{"formula": "hydrogen interstitial near the interface between monoclinic ZrO2(001) and amorphous SiO2", "case": "host a-SiO2, depth from interface 1: 1.5 Å, bonded neighbors: 1 O at q = +1, 1 Si at q = -1", "xc": "DFT (r2SCAN)", "remark": "one site in one model; shallow levels aren't counted; includes a wider rearrangement of the stack; its depth differs with its charge", "stable charge with the Fermi level at the VBM of monoclinic ZrO2 [e]": 1, "stable charge with the Fermi level at the CBM of monoclinic ZrO2 [e]": -1}